r2SCAN predicts that Ag5SnPbO6 (P312) (-1.5% uniaxial strain along [11-20]) has a volume of 14.6 Å³ per atom.
PBEsol gives Li2SrTaNbO7 (Cmcm) a volume of 11.7 Å³ per atom.